{"compound": "reaction Ir(C2H4)2(Cp)* → Ir(C2H4)(Cp)* + C2H4* on Ir(211) precovered with 5.5 H per nm²", "system": "1.82 nm² cell", "method": "RPBE//rev-vdW-DF2", "energy of the transition state relative to the gas-phase reactant [eV]": 0.12}
{"compound": "reaction Ru(C2H5)Cp(CO)2* → RuCp(CO)2* + C2H5* on Ru(0001) precovered with 3.1 C2H5 per nm²", "system": "1.59 nm² cell", "method": "r2SCAN+rVV10//rev-vdW-DF2", "remark": "the same calculation in rev-vdW-DF2 missed its lab check on clean surfaces' barriers; the barrier may be too high, as the path starts above the reactants' lowest state; any barrier to entering the layer is left out", "energy of the transition state relative to the gas-phase reactant [eV]": -2.30}